Computed values

[PBEsol on HSE06 geometries] monoclinic ZrO2 (space group P2_1/c, No. 14), nitrogen-for-oxygen substitution neighboring an oxygen vacancy (N_O–V_O), charge 0, spin 1/2, on the O site with 4 Zr at a mean 2.21 Å and the O site with 3 Zr at a mean 2.09 Å, about C1 symmetry, nucleus: Zr with 7 O at 2.06 to 2.28 Å, 3.39 Å from the atom with the most spin (remark: not checked against measurements): quadrupolar coupling constant of ⁹¹Zr = -26.2 MHz